Formula	Symmetry	Functional	Result
Th3As4	I-43d	r2SCAN+rVV10	first moment of the normalized thorium partial phonon density of states 97 cm-1; first moment of the normalized arsenic partial phonon density of states 157 cm-1
ordered Sc$_{0.25}$Al$_{0.75}$N	No. 8	r²SCAN	orientation-averaged linear CTE (200 K) 1.8 10⁻⁶/K; orientation-averaged linear CTE (300 K) 3.3 10⁻⁶/K; orientation-averaged linear CTE (400 K) 4.3 10⁻⁶/K; orientation-averaged linear CTE (500 K) 4.8 10⁻⁶/K; orientation-averaged linear CTE (700 K) 5.4 10⁻⁶/K; orientation-averaged linear CTE (1000 K) 5.7 10⁻⁶/K